We ran r²SCAN+rVV10 on Ag2NaKGeS4 (space group F222, orthorhombic) (elements: Ag and Na) and found that its lowest Ag–Na antisite pair formation energy is 0.53 eV.